DFT results

r2SCAN gives AgCuSc (P4/mmm, No. 123) a worst-axis ρ$_{0λ}$ of 22.5 ×10⁻¹⁶ Ω m². r2SCAN predicts that ordered LaMg$_{0.2}$Zn$_{0.8}$ (P4/mmm, No. 123) has a worst-axis ρ$_{0λ}$ of 23.4 ×10⁻¹⁶ Ω m².